## amorphous In-Ga-Zn oxide (In:Ga:Zn = 2:1:1), In atom (bonded to 5 O; 3.11 Å from the defect) at an O vacancy holding two H (charge 0; as two H on metals; the missing O was bonded to 3 In; nearest metals In at 1.9 Å, In at 2.1 Å, In at 2.3 Å, In at 3.1 Å and Ga at 3.4 Å)
r2SCAN results
remark: such values missed their lab check, which had only other elements; a learned potential made the glass
quadrupole coupling C_Q of ¹¹⁵In: 80 MHz
field-gradient asymmetry η: 0.64

## amorphous In-Ga-Zn-O (In:Ga:Zn = 10:1:1), In atom (bonded to 5 O; to 6 O without the defect; 2.58 Å from the defect) at interstitial H (charge +1; as a hydroxyl; nearest metals Ga at 2.4 Å, In at 2.6 Å, In at 2.8 Å, In at 2.9 Å and Zn at 3.2 Å)
HSE06 on r2SCAN geometries results
remark: such values missed their lab check, which had only other elements; a learned potential made the glass; includes a lasting rearrangement of the glass
quadrupole coupling C_Q of ¹¹⁵In: 315 MHz